Simulation summary

Ba2SiTe2S2 (space group P21/m), at 600 K by r²SCAN+rVV10 -> a-axis lattice thermal conductivity of a single 100 nm grain 0.52 W/m-K, intragrain lattice thermal conductivity along b for a grain size of 100 nm 0.84 W/m-K, lattice thermal conductivity κL of an individual 100 nm crystallite along the c axis 0.56 W/m-K
CaBi2Se4 (space group R-3m) by r²SCAN+rVV10 -> specific heat cv at 298 K 0.219 J/g·K